{"compound": "tetragonal Cs2SnCl2I2", "space_group": "I4/mmm", "system": "neutral antisite Sn on the I sublattice, calculated in a cell of 35 atoms", "method": "DD-PBE0", "theoretical max. energy gap near E_F [eV]": 1.844, "theoretical HOMO-LUMO gap [eV]": 1.844, "total spin magnetic moment of the cell [μ_B]": 3, "highest spin moment of any atom [μ_B]": 0.903, "experiment": "undoped Cs2SnCl2I2 (I4/mmm): optical gap 2.62 eV (powder, diffuse reflectance)"}
{"compound": "monoclinic SrVP2O8", "space_group": "C2/m", "method": "r²SCAN0", "remark": "doubtful", "theoretical max. energy gap near E_F [eV]": 4.023}
{"compound": "FrMnF3", "space_group": "Pm-3m", "system": "Fe substituting for Mn, 1 in 6", "method": "DFT-HSE06", "theoretical max. energy gap near E_F [eV]": 4.026, "theoretical HOMO-LUMO gap [eV]": 4.026, "total spin magnetic moment of the cell [μ_B]": 1, "highest spin moment of any atom [μ_B]": 4.505}
{"compound": "monoclinic yttrium scandium indium nitride (YSc3In2N6)", "space_group": "P2/m", "system": "neutral antisite Sc on the In sublattice, calculated in a cell of 24 atoms", "method": "DD-r²SCANH", "theoretical max. energy gap near E_F [eV]": 1.765, "theoretical HOMO-LUMO gap [eV]": 1.765}
{"compound": "antifluorite Na2Se", "system": "As substitutional on Se, site fraction 1/8", "method": "DD-r²SCANH", "remark": "doubtful: the k-mesh, or the interpolation on it, may be too coarse", "theoretical max. energy gap near E_F [eV]": 1.389, "theoretical HOMO-LUMO gap [eV]": 1.389}
{"compound": "trigonal B6PAs3Sb2", "space_group": "P3m1", "system": "neutral vacant P site, calculated in a cell of 48 atoms", "method": "DFT (LDA)", "remark": "doubtful: the cell, or its vacuum, may be too small for this result", "theoretical max. energy gap near E_F [eV]": 0.251, "theoretical HOMO-LUMO gap [eV]": 0.251}
{"compound": "orthorhombic ordered Ga0.75Al0.25P0.5As0.5", "space_group": "Amm2", "method": "DFT-PBEsol", "theoretical max. energy gap near E_F [eV]": 1.143, "theoretical HOMO-LUMO gap [eV]": 1.143}
{"compound": "monoclinic ordered Cs0.5Rb1.5CuAs", "space_group": "Pm", "system": "neutral vacant Rb site (next to 4 As, 2 Cs, 4 Cu and 5 Rb), calculated in a cell of 32 atoms", "method": "DFT-HSE06", "theoretical max. energy gap near E_F [eV]": 1.349, "theoretical HOMO-LUMO gap [eV]": 0.000, "total spin magnetic moment of the cell [μ_B]": 1, "highest spin moment of any atom [μ_B]": 0.130}
{"compound": "trigonal ordered In0.375Ga0.625Se0.75S0.25", "space_group": "P3m1", "system": "neutral vacant In site (site 1 of 3), calculated in a cell of 48 atoms", "method": "HSE06+D3(BJ)", "remark": "doubtful: the k-mesh, or the interpolation on it, may be too coarse", "theoretical max. energy gap near E_F [eV]": 1.110}
{"compound": "trigonal silver fulminate (AgNCO)", "method": "DFT-r2SCAN", "theoretical max. energy gap near E_F [eV]": 3.285, "theoretical HOMO-LUMO gap [eV]": 3.285}
{"compound": "trirutile Ta2VO6", "system": "Ru substitutional on Ta, site fraction 1/8", "method": "HSE03", "remark": "not the ground state; doubtful: the run may have ended in a false, metastable or unconverged electronic or spin state", "theoretical max. energy gap near E_F [eV]": 0.549, "theoretical HOMO-LUMO gap [eV]": 0.000, "highest spin moment of any atom [μ_B]": 1.973}
{"compound": "orthorhombic calcium magnesium selenide (Ca2MgSe3)", "space_group": "Immm", "system": "P substitutional on Se (site 2 of 2), site fraction 1/15", "method": "DFT-r2SCAN", "theoretical max. energy gap near E_F [eV]": 2.540, "theoretical HOMO-LUMO gap [eV]": 0.000}